free film of θ (C2/m) Al2O3, with water at a chemical potential of -1.5 eV from a free molecule's energy at 0 K, from bulk and surface energies alone
functional: LDA on r2SCAN+rVV10 geometries
remark: the same calculation in r2SCAN+rVV10 missed its lab check; rough under about 2 nm
thickness below which it is more stable than the α (corundum, R-3c) phase (at that phase's density): 0.56 nm